## Li4SeO5 (C2/c), F on O's site, site 8f at 0.18 0.33 0.66, in the growth that favours it most
r2SCAN with HSE06 band edges results
formation energy with Fermi level in mid gap: 0.96 eV

## SrGa2Si2O8 (P21/c), Sr vacancy, in the growth that favours it most
r2SCAN with HSE06 band edges results
remark: further charges may be stable
formation energy with Fermi level in mid gap: 2.72 eV